formula, system, functional, remark, result
an isolated pair of neutral O and Zn atoms, "lowest electronic state found, head-on collision, by centre-of-mass energy", scalar-relativistic ωB97M-V, not checked against measurements, distance of closest approach r_0 at E = 1 eV 1.393 Å; distance of closest approach r_0 at E = 3 eV 1.315 Å; distance of closest approach r_0 at E = 10 eV 1.174 Å; distance of closest approach r_0 at E = 30 eV 0.997 Å; distance of closest approach r_0 at E = 100 eV 0.769 Å; distance of closest approach r_0 at E = 300 eV 0.568 Å
isolated system of one neutral germanium atom and one neutral cadmium atom, "head-on approach along the lowest potential curve found, at the stated c.m. energy", scalar-relativistic ωB97M-V, not checked against measurements, distance of closest approach r_0 at E = 1000 eV 0.636 Å; distance of closest approach r_0 at E = 3000 eV 0.4587 Å
an isolated pair of neutral Se and Cs atoms, "lowest electronic state found, head-on collision, by centre-of-mass energy", scalar-relativistic PBE0, not checked against measurements, distance of closest approach r_0 at E = 1000 eV 0.683 Å; distance of closest approach r_0 at E = 3000 eV 0.4793 Å
an isolated pair of neutral N and Nb atoms, "lowest electronic state found, head-on collision, by centre-of-mass energy", scalar-relativistic MP2, "not checked against measurements; less sure, as one determinant describes the pair poorly", distance of closest approach r_0 at E = 100 eV 0.820 Å
isolated system of one neutral silver atom and one neutral bismuth atom, "head-on approach along the lowest potential curve found, at the stated c.m. energy", scalar-relativistic CCSD(T), not checked against measurements, distance of closest approach r_0 at E = 300 eV 1.026 Å; distance of closest approach r_0 at E = 1000 eV 0.768 Å
isolated system of one neutral beryllium atom and one neutral silver atom, "head-on approach along the lowest potential curve found, at the stated c.m. energy", scalar-relativistic MP2, not checked against measurements, distance of closest approach r_0 at E = 1000 eV 0.3602 Å; distance of closest approach r_0 at E = 3000 eV 0.2233 Å
isolated system of one neutral selenium atom and one neutral tin atom, "head-on approach along the lowest potential curve found, at the stated c.m. energy", scalar-relativistic Hartree-Fock, not checked against measurements, distance of closest approach r_0 at E = 1 eV 1.900 Å; distance of closest approach r_0 at E = 3 eV 1.823 Å; distance of closest approach r_0 at E = 10 eV 1.657 Å; distance of closest approach r_0 at E = 30 eV 1.436 Å; distance of closest approach r_0 at E = 100 eV 1.151 Å; distance of closest approach r_0 at E = 300 eV 0.911 Å
an isolated pair of neutral Cr atoms, "lowest electronic state found, head-on collision, by centre-of-mass energy", scalar-relativistic LDA, not checked against measurements, distance of closest approach r_0 at E = 1000 eV 0.506 Å; distance of closest approach r_0 at E = 3000 eV 0.3411 Å
isolated system of one neutral cobalt atom and one neutral molybdenum atom, "head-on approach along the lowest potential curve found, at the stated c.m. energy", scalar-relativistic PBE0, not checked against measurements, distance of closest approach r_0 at E = 1 eV 1.806 Å; distance of closest approach r_0 at E = 3 eV 1.625 Å; distance of closest approach r_0 at E = 10 eV 1.420 Å; distance of closest approach r_0 at E = 30 eV 1.227 Å; distance of closest approach r_0 at E = 100 eV 1.002 Å; distance of closest approach r_0 at E = 300 eV 0.798 Å
an isolated pair of neutral Ar and Cs atoms, "lowest electronic state found, head-on collision, by centre-of-mass energy", scalar-relativistic ωB97M-V, not checked against measurements, distance of closest approach r_0 at E = 1 eV 2.645 Å; distance of closest approach r_0 at E = 3 eV 2.317 Å; distance of closest approach r_0 at E = 10 eV 1.934 Å; distance of closest approach r_0 at E = 30 eV 1.567 Å; distance of closest approach r_0 at E = 100 eV 1.189 Å; distance of closest approach r_0 at E = 300 eV 0.876 Å
isolated system of one neutral indium atom and one neutral lutetium atom, "head-on approach along the lowest potential curve found, at the stated c.m. energy", scalar-relativistic Hartree-Fock, not checked against measurements, distance of closest approach r_0 at E = 1000 eV 0.728 Å; distance of closest approach r_0 at E = 3000 eV 0.536 Å
isolated system of one neutral nickel atom and one neutral strontium atom, "head-on approach along the lowest potential curve found, at the stated c.m. energy", scalar-relativistic CCSD(T), not checked against measurements, distance of closest approach r_0 at E = 1 eV 1.767 Å; distance of closest approach r_0 at E = 3 eV 1.646 Å; distance of closest approach r_0 at E = 10 eV 1.459 Å; distance of closest approach r_0 at E = 30 eV 1.254 Å; distance of closest approach r_0 at E = 100 eV 1.009 Å; distance of closest approach r_0 at E = 300 eV 0.801 Å